Computed values

MgTe [R-3m] (+1% biaxial strain in the (0001) plane) was studied in LDA, where its energy relative to the unstrained cell equals 1.577 meV/atom and its mean in-plane stress, positive in tension equals 0.801 GPa.

Within r²SCAN+SOC, tetragonal CsMg4PAs2 [P4/mmm] (+1% (100) biaxial strain) is found to have an energy relative to the unstrained cell of 1.181 meV/atom and a mean in-plane stress, positive in tension of 0.705 GPa.

Within MS-B86bl, hexagonal argentous fluoride (AgF) [P63/mmc] (-1.2% (0001) biaxial strain) is found to have an energy relative to the unstrained cell of 0.748 meV/atom and a mean in-plane stress, positive in tension of -0.446 GPa.

rhombohedral Na2SrPbCl6 [R3] ([11-20]–[1-100] shear strain: +2.25%) was studied in r²SCAN, where its energy relative to the unstrained cell equals 0.343 meV/atom and its shear stress equals 0.172 GPa.